[HSE06] PdTeO3 [P21/m]: calculated band gap = 2.01 eV
[r2SCAN-L] Ru8W [I4/mmm]: calculated band gap = 0.00 eV
[HSE12] Cr3C2 (trichromium dicarbide) [Cmcm], under biaxial strain of +3% in the (001) plane, other dimensions fixed: calculated band gap = 0.00 eV [measured: unstrained Cr3C2 (Pnma): band gap = 0 eV (metallic, no gap)]
[HSE03] GeS3Sr2 [C2/c]: calculated band gap = 2.93 eV
[WC] Hg2Se3Sn5Te4 [Imm2]: calculated band gap = 0.00 eV
[HSE06] InU [P4/mmm] (remark: doubtful: it relaxed to a cell whose proportions differ from the given one's by over 8%): calculated band gap = 0.00 eV
[WC] AgF6PtRb [P312]: calculated band gap = 2.18 eV
[PBEsol] cubic B7BrMn3O13 boracite, all spins aligned parallel: calculated band gap = 1.46 eV